First-principles data

Calculations on the 99Ru Mössbauer spectrum of CaRuPF [P4/nmm] with DFT (r2SCAN) yield an isomer shift against Ru metal (Ru) of -0.35 mm/s, a quadrupole coupling (Ru) of 0.49 mm/s, a field gradient Vzz (Ru) of 6.31 ×10²¹ V/m² and a field gradient's asymmetry (Ru) of 0.00.
Calculations on Mn2PdO6 [P-31m] with hybrid DFT (HSE06) yield a sizes of the largest moments within atomic spheres (Mn) of 2.68 μB.